- YPdZnGa2 [I-4m2, No. 119]: BLYP density of states within about 0.2 eV of the Fermi energy 0.537 states/eV per atom
- Zr4V2C3 [P31m, No. 157], at the lattice parameters of Nb4V2C3: SCAN density of states within about 0.2 eV of the Fermi energy 0.692 states/eV per atom
- PdSe2F [C222_1, No. 20], +2% uniaxial strain parallel to [100]: DFT-HSE06 density of states within about 0.2 eV of the Fermi energy 0.331 states/eV per atom, strain-induced change in total energy 0.846 meV per atom, uniaxial tensile stress (negative in compression) 0.738 GPa
- HfAgNiCu [Pmmm]: LDA (VWN) density of states within about 0.2 eV of the Fermi energy 0.610 states/eV per atom, Fermi velocity averaged over the Fermi surface 4.440 10⁵ m/s
- PdCuS2 [Pmna, No. 53], at the lattice parameters of PtCuS2: DFT-HSE06 density of states within about 0.2 eV of the Fermi energy 0.241 states/eV per atom
- PtAl3 [Cmcm, No. 63]: DFT-PBEsol density of states within about 0.2 eV of the Fermi energy 0.282 states/eV per atom
- TiN [Pm-3m, No. 221]: DFT-r2SCAN density of states within about 0.2 eV of the Fermi energy 0.823 states/eV per atom, modulus of rigidity (Hill average) 88.51 GPa, Young's modulus E in the Hill approximation 234.2 GPa, c11 400.1 GPa, c12 131.3 GPa, c44 66.52 GPa [experiment: TiN (Fm-3m): shear modulus 176.2 GPa, Young's modulus 450 GPa (298 K)]
- BaIr2BP [I4mm, No. 107]: r2SCAN+D3(BJ)-ATM density of states within about 0.2 eV of the Fermi energy 0.232 states/eV per atom
- CaCu2As2 [I4/mmm, No. 139]: MS-B86bl density of states within about 0.2 eV of the Fermi energy 0.355 states/eV per atom
- W2CuCS2 [P3m1, No. 156]: DFT (LDA) density of states within about 0.2 eV of the Fermi energy 0.544 states/eV per atom
- BaSr2Mg [Fm-3m, No. 225]: SCAN (remark: doubtful) density of states within about 0.2 eV of the Fermi energy 0.823 states/eV per atom, Fermi velocity averaged over the Fermi surface 3.285 10⁵ m/s
- zinc-blende InBi: DFT-HSE06 density of states within about 0.2 eV of the Fermi energy 0.022 states/eV per atom